Simulation summary

tetragonal CaScRh₂ in P4/mmm
functional: PET-OMat-S (machine-learned potential)
wavenumber of the lowest-lying optical phonon at the Brillouin zone centre (negative if imaginary): 110.3 cm^-1

rhombohedral Ti₂CGe in R3m
functional: DFT-PBEsol
N(E) within ~0.2 eV of E_F: 0.449 states/eV per atom
⟨v_F⟩: 4.412 10⁵ m/s
ħω_p (directional average): 4.732 eV
free-carrier plasma energy in the ab plane: 5.293 eV
c-axis Drude plasma frequency: 3.340 eV
ρ × λ (directional average): 11.92 10⁻¹⁶ Ω m²

orthorhombic NbSi in Cmcm
functional: rSCAN
remark: doubtful: it includes the strain energy of another functional's geometry
E_f: -0.60 eV per atom

triclinic Si₄SeS₅O₂ in P1
functional: DFT-HSE06
calculated VBM–CBM gap: 4.17 eV

monoclinic SrSF₆ in C2/m
functional: DFT-PBEsol
ρ: 2.792 g/cc
average nearest-neighbor distance: 1.920 Å
unit cell dimension a: 9.791 Å
b lattice parameter: 5.994 Å
unit cell dimension c: 5.746 Å
β angle of the conventional unit cell: 124.5 deg

trigonal LaPtI in P3̄m1
functional: PET-OMat-S+D3(BJ) (machine-learned potential)
cell volume per atom: 31.8 Å3/atom

orthorhombic Mo₂IrRh in Cmmm
functional: PET-OMat-S (machine-learned potential)
cell volume per atom: 14.9 Å3/atom

NaLi2AgI4 in I-42m, -3% uniaxial strain along [110]
functional: TPSSh
calculated VBM–CBM gap: 4.07 eV

BiSbO3 in Pna21
functional: DFT (LDA)
cell volume per atom: 16.6 Å3/atom

tetragonal CsNaCdTe₂ in I4̄m2
functional: r2SCAN+D3(BJ)
calculated VBM–CBM gap: 1.70 eV

orthorhombic InGa₃P₂Bi₂ in Amm2
functional: r2SCAN+D4
remark: doubtful: it includes the strain energy of another functional's geometry
E_f: -0.10 eV per atom

cubic TiIr₂Ga in Fm3̄m, on the lattice of MnIr2Ga
functional: DFT (LDA)
N(E) within ~0.2 eV of E_F: 1.296 states/eV per atom
⟨v_F⟩: 1.916 10⁵ m/s

orthorhombic MgScCu₂Ag₂ in Imm2
functional: r2SCAN-L
E_f: -0.10 eV per atom

orthorhombic Fe₃Ga in Immm, -1% uniaxial strain along [010]
functional: SCAN
N(E) within ~0.2 eV of E_F: 0.499 states/eV per atom
⟨v_F⟩: 4.477 10⁵ m/s
spin polarization around the Fermi energy: -36.33 %
highest spin moment of any atom: 2.631 Bohr magnetons
lab value: unstrained Fe3Ga (Fm-3m): ordered moment 1.5 μB (for Fe, 298 K, site A)

Ge2As2O in Cmc21
functional: DFT (LDA)
shear sound speed (polycrystalline): 2.112 km s⁻¹
elastic Debye temperature θ_D: 256.6 K

Pt5Li in C2/m
functional: DFT-r2SCAN
avg. NN distance at the Li site (12 neighbors): 2.727 Å

tetragonal HfCdZn₄ in P4/mmm
functional: DFT-r2SCAN
calculated VBM–CBM gap: 0.00 eV

tetragonal LaCoP in I4₁md, -1.6% biaxial strain in the (001) plane
functional: PET-OMat-S (machine-learned potential)
cell volume per atom: 18.7 Å3/atom

monoclinic CaGa₂S₂Te₂ in C2
functional: DFT (LDA)
shear sound speed (polycrystalline): 1.846 km s⁻¹
elastic Debye temperature θ_D: 204.5 K

rhombohedral Ti₃Mo₃PtAl in R3
functional: rev-vdW-DF2
N(E) within ~0.2 eV of E_F: 0.971 states/eV per atom

tetragonal Ga₂CS in P4̄m2
functional: DFT-PBEsol
G_VRH: 66.23 GPa
Hill Young's modulus E_H: 166.2 GPa
c11: 235.1 GPa
c12: 27.14 GPa
c13: 76.59 GPa

Ag2CdSnS2Se2 in C2
functional: PET-OMat-S (machine-learned potential)
cell volume per atom: 26.9 Å3/atom

cubic HfNb₃CN₃ in Pm3̄m
functional: DFT (LDA)
bulk modulus K: 335 GPa

rhombohedral zinc tin arsenide in R3m
functional: DFT-HSE06
calculated VBM–CBM gap: 0.00 eV
lab value: ZnSnAs2 (sphalerite): band gap 0.7 eV (298 K, high-temperature form, approximate)